Simulation summary

PBE+D2 predicts that w-BN (space group P6_3mc, No. 186) has a CBM effective mass of 0.42 m₀.
GGA-PBEsol predicts that CrB-type NiB ((100) plane strained biaxially by -3.6%) has a longest B bond length in the first coordination shell of 1.735 Å and an out-of-plane strain normal to (100) of 4.251 %.